## reaction MoCp(CO)2(NO)* + O* → Mo(CO)2(NO)* + cyclo[CH(O)CHCHCHCH]* on Mo(110)
RPBE//rev-vdW-DF2 results
remark: the path may rise further; only an estimate, as no saddle converged
activation barrier from the separately adsorbed reactants: 4.89 eV